Formula	Symmetry	Functional	Result
CoBO3	Ama2, orthorhombic	Boltzmann equation in r2SCAN	fraction of the phonon thermal conductivity carried by interband tunneling at 300 K (r2SCAN BTE) 0.86 %; r2SCAN BTE mode-averaged phonon linewidth normalized by frequency at 300 K 0.68 %
lanthanum(III) tungstate	C2/c, monoclinic	Boltzmann equation in r2SCAN	fraction of the phonon thermal conductivity carried by interband tunneling at 300 K (r2SCAN BTE) 21.31 %; mean relative phonon linewidth at 300 K (r2SCAN) 2.9 %
CaSn2O5	Cmcm	Boltzmann equation in r2SCAN	fraction of the phonon thermal conductivity carried by interband tunneling at 300 K (r2SCAN BTE) 8.16 %; κL,max/κL,min at 300 K (r2SCAN, BTE) 1.23; minimum principal component of κph(300 K) from the BTE at the r²SCAN level 4.29 W/mK; r2SCAN BTE mode-averaged phonon linewidth normalized by frequency at 300 K 3.15 %; BTE-calculated mean phonon thermal conductivity κph at 300 K using the r²SCAN functional 4.67 W/mK; isotropically averaged lattice contribution to the thermal conductivity for a crystallite size of 20 nm at 300 K (DFT, r2SCAN) 2.7 W/mK
GaAlTeO6	P-421m	Boltzmann equation in r2SCAN	fraction of the phonon thermal conductivity carried by interband tunneling at 300 K (r2SCAN BTE) 1.65 %; κL,max/κL,min at 300 K (r2SCAN, BTE) 1.13; minimum principal component of κph(300 K) from the BTE at the r²SCAN level 21.91 W/mK; r2SCAN BTE mode-averaged phonon linewidth normalized by frequency at 300 K 0.86 %; κl,avg at T = 300 K (r²SCAN) 22.9 W/mK
AuSbTe	P-1, triclinic	Boltzmann equation in r2SCAN+rVV10	fraction of the phonon thermal conductivity carried by interband tunneling at 300 K (r2SCAN BTE) 1.68 %; r2SCAN BTE mode-averaged phonon linewidth normalized by frequency at 300 K 1.26 %
PdBaS2	Cmcm, orthorhombic	Boltzmann equation in r2SCAN+rVV10	fraction of the phonon thermal conductivity carried by interband tunneling at 300 K (r2SCAN BTE) 4.88 %; κL,max/κL,min at 300 K (r2SCAN, BTE) 1.54; minimum principal component of κph(300 K) from the BTE at the r²SCAN level 1.89 W/mK; r2SCAN BTE mode-averaged phonon linewidth normalized by frequency at 300 K 2.30 %; BTE-calculated mean phonon thermal conductivity κph at 300 K using the r²SCAN functional 2.23 W/mK
HgCd3GeTe6	P21	Boltzmann equation in r2SCAN	fraction of the phonon thermal conductivity carried by interband tunneling at 300 K (r2SCAN BTE) 8.42 %; κL,max/κL,min at 300 K (r2SCAN, BTE) 1.11; minimum principal component of κph(300 K) from the BTE at the r²SCAN level 0.97 W/mK; r2SCAN BTE mode-averaged phonon linewidth normalized by frequency at 300 K 2.60 %; κl,avg at T = 300 K (r²SCAN) 1.02 W/mK
Zn2Sc2O5	R3m	Boltzmann equation in r2SCAN	fraction of the phonon thermal conductivity carried by interband tunneling at 300 K (r2SCAN BTE) 3.00 %; κL,max/κL,min at 300 K (r2SCAN, BTE) 1.45; minimum principal component of κph(300 K) from the BTE at the r²SCAN level 8.13 W/mK; r2SCAN BTE mode-averaged phonon linewidth normalized by frequency at 300 K 2.60 %; κl,avg at T = 300 K (r²SCAN) 10.6 W/mK
Cu2ZnSiSe2S2	C2	Boltzmann equation in r2SCAN	fraction of the phonon thermal conductivity carried by interband tunneling at 300 K (r2SCAN BTE) 1.71 %; κL,max/κL,min at 300 K (r2SCAN, BTE) 1.05; minimum principal component of κph(300 K) from the BTE at the r²SCAN level 5.56 W/mK; r2SCAN BTE mode-averaged phonon linewidth normalized by frequency at 300 K 2.43 %; BTE-calculated mean phonon thermal conductivity κph at 300 K using the r²SCAN functional 5.69 W/mK
Mg2GeSiN4	Pmn21, orthorhombic	Boltzmann equation in r2SCAN	fraction of the phonon thermal conductivity carried by interband tunneling at 300 K (r2SCAN BTE) 0.37 %; κL,max/κL,min at 300 K (r2SCAN, BTE) 1.67; r2SCAN phonon thermal conductivity κph in the direction of poorest heat conduction at 300 K 45.0 W/mK; r2SCAN BTE mode-averaged phonon linewidth normalized by frequency at 300 K 0.41 %; BTE-calculated mean phonon thermal conductivity κph at 300 K using the r²SCAN functional 63.49 W/mK
ZnHgMg2Se4	I-42m, tetragonal	Boltzmann equation in r2SCAN+rVV10	fraction of the phonon thermal conductivity carried by interband tunneling at 300 K (r2SCAN BTE) 4.13 %; κL,max/κL,min at 300 K (r2SCAN, BTE) 1.20; minimum principal component of κph(300 K) from the BTE at the r²SCAN level 2.08 W/mK; r2SCAN BTE mode-averaged phonon linewidth normalized by frequency at 300 K 2.07 %; mean phonon thermal conductivity κph at 300 K calculated using r2SCAN with van der Waals corrections 2.4 W/mK
In2AgAsTe2	I-4m2, tetragonal	Boltzmann equation in r2SCAN+rVV10	fraction of the phonon thermal conductivity carried by interband tunneling at 300 K (r2SCAN BTE) 4.21 %; κL,max/κL,min at 300 K (r2SCAN, BTE) 1.80; minimum principal component of κph(300 K) from the BTE at the r²SCAN level 1.28 W/mK; r2SCAN BTE mode-averaged phonon linewidth normalized by frequency at 300 K 4.75 %; mean phonon thermal conductivity κph at 300 K calculated using r2SCAN with van der Waals corrections 1.97 W/mK